With DD-PBE0 on HSE06 geometries, we obtain for Ba on Hf's site next to Ta on Hf's site in monoclinic HfO2 (space group P21/c) (charge -2, spin 1/2, about C1 symmetry, nucleus: Hf with 7 O at 2.04 to 2.23 Å, 3.38 Å from the atom with the most spin) (remark: hardly checked against measurements for such a metal; the isotropic part lacks core polarization) an isotropic ¹⁷⁷Hf hyperfine coupling a of 20.7 MHz and an axial ¹⁷⁷Hf hyperfine coupling b (A∥ = a + 2b) of -0.37 MHz.